Compound  Symmetry  Case  Method  Remark  Result
MnFe3  C2/m  -  LDA  -  DOS within ~0.2 eV of E_F 1.633 states/eV per atom; mean carrier speed at the Fermi energy 2.948 10⁵ m/s
1T-PtSSe  -  -  LDA (VWN)  doubtful  DOS within ~0.2 eV of E_F 0.168 states/eV per atom
MoSi2-type Au2Al (001) surface  -  slab thickness = 17.5 Å  r²SCAN  -  DOS within ~0.2 eV of E_F 0.244 states/eV per atom
ZrNiGe2 (100) surface  Pmn21  slab thickness = 5.9 Å  PBEsol  -  DOS within ~0.2 eV of E_F 0.585 states/eV per atom
MnP  -  (001) thin film, film thickness ~9 Å  r²SCAN+rVV10  doubtful: a missing or small moment may come from starting with too little spin, or none  DOS within ~0.2 eV of E_F 1.154 states/eV per atom
Ta2WRu (110) surface  P4/mmm  slab thickness = 6.7 Å  r²SCAN+SOC  doubtful  DOS within ~0.2 eV of E_F 0.760 states/eV per atom
MnPBr  Pca21  (100) surface, 8.8 Å film  LDA  not the ground state; doubtful  DOS within ~0.2 eV of E_F 0.420 states/eV per atom; spin polarization around the Fermi energy -65.23 %
L12 PtNi3  -  -  PBE  -  DOS within ~0.2 eV of E_F 1.604 states/eV per atom; spin polarization around the Fermi energy -70.88 %; maximum atom-resolved spin moment 0.763 Bohr magnetons
MnNiAlSi  F-43m  -  r²SCAN  -  DOS within ~0.2 eV of E_F 0.463 states/eV per atom; mean carrier speed at the Fermi energy 2.874 10⁵ m/s; spin polarization around the Fermi energy 64.98 %; maximum atom-resolved spin moment 0.281 Bohr magnetons
α-ZrSi  Pnma  -  PW91  -  DOS within ~0.2 eV of E_F 0.259 states/eV per atom
Pt  -  (111) thin film, about 12 Å thick, with aluminum in place of the outermost platinum  PBEsol  -  DOS within ~0.2 eV of E_F 0.651 states/eV per atom
Ti2Te2P  R-3m  2D sheet, 2-layer slab  LDA  -  DOS within ~0.2 eV of E_F 0.499 states/eV per atom